Computed values

| Formula | Symmetry | System | Functional | Remark | Result |
|---|---|---|---|---|---|
| LaTl5S4 | C2/m | - | DFT-PBEsol | - | harmonic mean of the directional hole effective masses 0.335 mₑ; Voigt–Reuss–Hill shear modulus 11.89 GPa; aggregate Young's modulus Y (VRH) 30.16 GPa; Poisson's ratio ν<sub>H</sub> in the Hill approximation 0.269; polycrystalline longitudinal sound velocity 2.251 km s⁻¹ |
| YPd<sub>2</sub>Zn<sub>4</sub> | P4<sub>2</sub>/mnm | - | DFT-r2SCAN | - | E<sub>f</sub> -0.6 eV/atom |
| CoRe2O8 | P-3 | neutral Re vacancy, 33-atom cell | r2SCAN+rVV10 | - | mean outward NN displacement Δr around the defect -0.724 angstrom; greatest distance moved by any host atom 2.200 angstrom |
| TaW<sub>4</sub> | I4/m | (100) slab, t<sub>film</sub> = 14.2 Å | r2SCAN+SOC | - | computed VBM–CBM gap 0.0 eV |
| Ta2TiFe3As3 | Amm2 | - | PET-OMat-S (machine-learned potential) | - | transverse acoustic velocity v<sub>T</sub> in polycrystalline form 2.647 km s⁻¹; Debye temperature from elastic wave velocities 367.2 K |
| Nb<sub>3</sub>Co | Pm-3n | - | DFT-r2SCAN | - | unit cell dimension a 5.056 angstrom |
| Ta<sub>2</sub>VO<sub>6</sub> | P-31m | neutral vanadium self-interstitial, 27-atom cell, μ<sub>i</sub> = μ<sub>i</sub>(pure element) | BLYP | doubtful: it includes the strain energy of another functional's geometry | energy of formation 0.9 eV |
| Ga<sub>8</sub>Te<sub>4</sub>Se<sub>3</sub>S | P1 | iodine incorporated on the selenium sublattice (I<sub>Se</sub>) (site 2 of 3), site fraction 1/6 | DFT (LDA) | - | computed HOMO-LUMO gap 0.000 eV |